Compound; System; Method; Remark; Result
the reaction SiH3Cl* → SiH2Cl* + H* on Si-terminated C54-TiSi2(111) precovered with 4.4 CH3CH(CH3)O per nm²; 1.36 nm² cell; RPBE//rev-vdW-DF2; "the layer has a lower arrangement that the search missed; the surface itself rearranges; counts from the reactant's rearranged layer; the top may be too high, as its layer is in a higher form than the reactant's; the search may have missed a lower arrangement of the layer; any barrier to entering the layer is left out"; saddle-point energy with respect to the gaseous reactant 1.63 eV
reaction Ir(C2H4)2(Cp)* → Ir(C2H4)(Cp)* + C2H4* on Ir(211) precovered with 1.6 (Cp) per nm²; slab cell with a surface area of 1.82 nm²; rev-vdW-DF2; this method missed its lab check on clean surfaces' barriers; saddle-point energy with respect to the gaseous reactant -2.53 eV
the reaction SiBr2* → SiBr* + Br* on Si-terminated NbSi2(10-12) precovered with 15.6 Si per nm²; 1.53 nm² cell; RPBE//rev-vdW-DF2; "the layer has a lower arrangement that the search missed; the surface itself rearranges; the layer is metastable"; "saddle-point energy with respect to the gaseous reactant -1.15 eV; difference in gas-referenced transition-state energy between the covered and clean surfaces (covered − clean) 0.01 eV"
splitting of surface-bound HCOOH into surface-bound COOH and one hydrogen adatom on ruthenium (0001) precovered with methylcyclopentadienyl at an areal density of 1.9 nm⁻²; slab cell with a surface area of 1.59 nm²; r²SCAN+rVV10//rev-vdW-DF2; "the same calculation in rev-vdW-DF2 missed its lab check on clean surfaces' barriers; any barrier to entering the layer is left out"; saddle-point energy with respect to the gaseous reactant -0.92 eV
reaction Ni(iPr-amd)2* → Ni(iPr-amd)* + iPr-amd* on Ni/Si-terminated NiSi(111) precovered with 2.6 Si per nm²; 1.54 nm² cell, iPr-amd: N,N'-diisopropylacetamidinate; optB88-vdW//rev-vdW-DF2; "the same calculation in rev-vdW-DF2 missed its lab check on clean surfaces' barriers; the path may rise further; only an estimate, as no saddle converged"; saddle-point energy with respect to the gaseous reactant -2.02 eV
the reaction H2* → 2 H* on Si-terminated MnP-type RhSi(011) (axes b < a < c) precovered with 15.2 H per nm²; 1.58 nm² cell; optB88-vdW//rev-vdW-DF2; "the same calculation in rev-vdW-DF2 missed its lab check on clean surfaces' barriers; any barrier to entering the layer is left out"; saddle-point energy with respect to the gaseous reactant 0.37 eV
the reaction N2H4* → 2 NH2* on Mo(321) precovered with 1.8 acac per nm²; 1.67 nm² cell, acac: acetylacetonate; rev-vdW-DF2; "this method missed its lab check on clean surfaces' barriers; the layer has a lower arrangement that the search missed; any barrier to entering the layer is left out"; saddle-point energy with respect to the gaseous reactant -1.61 eV
fragmentation of surface-bound Al(CH3)2Cl into Al(CH3)Cl and CH3 adsorbates on Al-terminated Al3Ta(110) after preadsorption of 5.7 × 10¹⁴ I atoms/cm²; slab cell with a surface area of 1.4 nm²; rev-vdW-DF2; "this method missed its lab check on clean surfaces' barriers; the surface itself rearranges; the saddle is mainly another motion than the bond's breaking"; saddle-point energy with respect to the gaseous reactant -0.66 eV
reaction Si2H6* → 2 SiH3* on Si-terminated tetragonal WSi2(112) precovered with 9.6 CO per nm²; slab cell with a surface area of 1.24 nm²; optB88-vdW//rev-vdW-DF2; "the same calculation in rev-vdW-DF2 missed its lab check on clean surfaces' barriers; the layer has a lower arrangement that the search missed; the saddle has no imaginary mode on a rigid slab; the surface itself rearranges; counts from the reactant's rearranged layer; the top may be too high, as its layer is in a higher form than the reactant's; the search may have missed a lower arrangement of the layer; may include a further rebuilding of the surface; the layer is metastable; DFT didn't follow the whole path"; "saddle-point energy with respect to the gaseous reactant 1.05 eV; difference in gas-referenced transition-state energy between the covered and clean surfaces (covered − clean) 0.86 eV"
cleavage of chlorine from surface-bound Si2Cl6, with SiCl2SiCl3 and Cl both staying adsorbed, on Mo5Si3(110) terminated by silicon; -; RPBE//rev-vdW-DF2; -; saddle-point energy with respect to the gaseous reactant 1.04 eV
reaction Ru(C6H6)(chd)* → Ru(cyclo[CCHCHCHCHCH])(chd)* + H* on Al-terminated RuAl(100) precovered with 14.9 Al per nm²; 1.61 nm² cell, chd: 1,3-cyclohexadiene; RPBE//rev-vdW-DF2; the layer is metastable; saddle-point energy with respect to the gaseous reactant 1.56 eV
the reaction O2* → 2 O* on Rh(211) precovered with 1.7 (Cp) per nm²; 1.78 nm² cell; RPBE//rev-vdW-DF2; "the search may have missed a lower arrangement of the layer; any barrier to entering the layer is left out"; saddle-point energy with respect to the gaseous reactant -1.55 eV